First-principles data

atomic I adsorbed on Ru(0001) precovered with 1.9 (MeCp) per nm², slab cell with a surface area of 1.59 nm² by RPBE//rev-vdW-DF2 (remark: the same calculation in rev-vdW-DF2 missed its lab check on clean surfaces) => adsorption energy E_ads (negative = bound) -2.87 eV